DFT results

## Si0.5Ge0.5(100)-(2×1), with one H on each dimer atom, reaction B2H6 → B2H5* + H* (opening one of the surface's Si-Ge bonds), 1.22 nm² cell
r²SCAN+rVV10 results
remark: one random arrangement of the alloy
d_B-Ge (new bond, product state): 2.07 Å
d_H-Si (new bond, product state): 1.49 Å